1. Mg$_{4}$Bi$_{2}$O (I4/mmm): TPSSh calculated band gap 0.30 eV
2. HfRh4Cu2Si (P4/mmm): r2SCAN calculated band gap 0.00 eV